Calculated properties

[HSE06] In2GaAlN4 [Amm2], O substituting for N (next to 2 Ga and 2 In), 4.17% O: theoretical widest gap near the Fermi level = 1.549 eV, theoretical gap between filled and empty levels = 0.000 eV
[HSE06] BaPbTi2O6 [No. 38], In-on-Pb substitution, site fraction 1/4: theoretical widest gap near the Fermi level = 1.713 eV, theoretical gap between filled and empty levels = 1.688 eV, net spin moment of the cell = 1 μB, largest spin moment on one atom = 0.238 μB
[HSE06] TiSi4C5 [Imm2]: theoretical widest gap near the Fermi level = 2.064 eV, theoretical gap between filled and empty levels = 2.064 eV
[HSE06] Hg2Zn4SeTe5 [P3m1], Au substituting for Zn (site 1 of 4), 1 in 12 (remark: doubtful): theoretical widest gap near the Fermi level = 0.640 eV
[HSE06] ordered ZnS0.75Se0.25 [No. 8], I-on-S substitution (site 1 of 6), site fraction 1/12 (remark: doubtful: the cell, or its vacuum, may be too small for this result): theoretical widest gap near the Fermi level = 2.014 eV
[PBEsol0] Sr2OsO6 [P-3], Na substituting for Sr, 1 in 6 (remark: doubtful): theoretical widest gap near the Fermi level = 0.575 eV
[r2SCAN+D3(BJ)] rhombohedral As2Te3, Na-on-As substitution, site fraction 1/14: theoretical widest gap near the Fermi level = 0.647 eV, theoretical gap between filled and empty levels = 0.027 eV; vs lab value: undoped As2Te3 (amorphous): optical gap = 0.82 eV (298 K, Tauc extrapolation, optical absorption)
[HSE06] V5O12 [No. 1]: theoretical widest gap near the Fermi level = 2.500 eV, theoretical gap between filled and empty levels = 2.500 eV, largest spin moment on one atom = 0.752 μB
[HSEsol] B1 MgSe: theoretical widest gap near the Fermi level = 2.606 eV, theoretical gap between filled and empty levels = 2.606 eV; vs lab value: MgSe (zinc blende, F-43m): band gap = 4.05 eV (300 K)
[TASK] ordered CdIn0.5Al1.5O4 [No. 8], Au-on-Cd substitution (site 2 of 2), site fraction 1/4 (remark: doubtful): theoretical widest gap near the Fermi level = 1.634 eV
[HISS] MnS2, neutral S vacancy in a sheet, 36 atoms per supercell: theoretical widest gap near the Fermi level = 0.546 eV, theoretical gap between filled and empty levels = 0.000 eV, net spin moment of the cell = 38 μB, largest spin moment on one atom = 3.878 μB
[HSE06] ordered CdS0.1Se0.5Te0.4 [No. 1], I-on-Te substitution (site 1 of 4), site fraction 1/8: theoretical widest gap near the Fermi level = 1.022 eV, theoretical gap between filled and empty levels = 0.000 eV